DFT-HSE06 predicts that the point defect Se(O) (site 2 of 3) in Bi2Ge2O7 (C2/m) (on 1 of 21 sublattice sites) has a calculated widest DOS gap near the Fermi level E_F of 3.083 eV and a calculated gap between the highest occupied and lowest unoccupied levels of 3.083 eV. DFT (LDA) predicts that an ordered In0.5Al0.5S(010) slab (Ima2) (d_slab = 9.0 Å) has an electron affinity of 3.16 eV. evGW0@r²SCAN predicts that a sheet of AlB3N2P2 (Cm) (1 layer) has an absorptance of the freestanding film at 589 nm of 0.000 % and an absorptance of the freestanding film at 193 nm of 9.083 %. DFT-PBEsol predicts that the point defect Pt(Ag) (site 2 of 2) in intermetallic LaAg4In8 (C2/m) (25% Pt-doped) has an a of 11.34 Å, a unit cell dimension b of 9.772 Å, a lattice constant c of 5.824 Å, an average bond length at the dopant site (10 nearest neighbors) of 2.899 Å and a relative change in volume per atom of -2.465 %. DFT-PBEsol predicts that the point defect Ce(Hf) in rock-salt HfN (on 1 of 16 sublattice sites) has a DOS near E_F (about ±0.4 eV) of 0.340 states/eV per atom. DFT-HSE06 gives a SrCaMgAsSb(110) slab (Cmc21) (d_slab = 8.7 Å) a calculated energy band gap of 1.25 eV. DFT-PBEsol predicts that Mg substituting for In (next to 1 As and 3 Sb) in InAlAsSb (P3m1) (1 in 8) has a substitution energy E_sub of -0.29 eV. DFT-r2SCAN gives the neutral point defect V(F) (next to 1 Mn and 2 Zn) in MnZnF4 (manganese zinc fluoride) (Pnc2) (24-atom simulation cell) (remark: not the ground state) a calculated gap between the highest occupied and lowest unoccupied levels of 0.622 eV. DFT-r2SCAN predicts that the neutral point defect V(Zn) (4-fold site) in ordered Mg0.5Zn1.5SiO4 (Imm2) (28-atom simulation cell) has a total spin moment m_s of the cell of 2 Bohr magnetons and a maximum spin magnetic moment on a single atom of 0.332 Bohr magnetons. HSEsol predicts that intermetallic Ba3Sn2 (P43212) has a calculated energy band gap of 0.78 eV. AM05 gives the (010) face of BaLaCuS3 (barium lanthanum copper sulfide) (P21/m) (d_slab = 6.1 Å) an electron affinity of 2.54 eV. SCAN gives ordered Ba1.5Ca0.5ZnNSb (Pm) (remark: doubtful: it includes the strain energy of another functional's geometry) a heat of formation of -0.87 eV/atom.